Computed values

r²SCAN+rVV10 run on a-HfO₂ with 6.7 F/nm², ligand transfer F* + Hhfac → hfac* + HF, which hands hfac to a top Hf atom (originally bonded to 5 F and 1 O), 1.19 nm² surface cell (remark: one patch of a glass that a learned potential made; the surface is metastable, as it has a lower form) finished: length of the O–Hf bond formed in the reaction, in the product geometry = 2.21 Å